InGa4P4Sb in R3m
functional: vdW-DF3-opt2
remark: doubtful: it includes the strain energy of another functional's geometry
formation energy: -0.2 eV/atom

Zr$_3$SeS in Cmcm
functional: PET-OMat-S (machine-learned potential)
formation energy: -1.1 eV/atom